At the DFT (r2SCAN) level, MoO3 [#198] (face: (1 1 0)) shows a surface energy of the most stable (110) termination of 0.30 J/m².